DFT results

## Ge1 Mn2 (P6_3/mmc), +2.25% biaxial (0001) strain at constant perpendicular cell length
DFT (PBEsol) results
net magnetization: 1.5 μB/atom

## MgLa2Co2 (Cmmm), +2.4% uniaxial strain along [001], other dimensions held
DFT (PBEsol) results
net magnetization: 0.3 μB/atom

## CuAl2O4 (Fd-3m), +0.5% uniaxial strain along [001]
hybrid DFT (HSE06) results
net magnetization: 0.1 μB/atom

## Fe1 Mn1 Pt2 (Pmmm)
rVV10 results
remark: not the ground state
net magnetization: 1.9 μB/atom

## Mn1 Se5 Ta1 (P2_1/m), spin-polarized, FM
r2SCAN+rVV10 results
net magnetization: 0.5 μB/atom

## Cr1 Fr1 Te2 (R-3m)
MS2 results
net magnetization: 0.7 μB/atom

## La2 Mn1 P4 Pd3 (P-4m2)
SCAN+rVV10 results
remark: not the ground state
net magnetization: 0.4 μB/atom

## CdFeC2O6 (R-3), spins ferromagnetic
hybrid DFT (HSE06) results
net magnetization: 0.4 μB/atom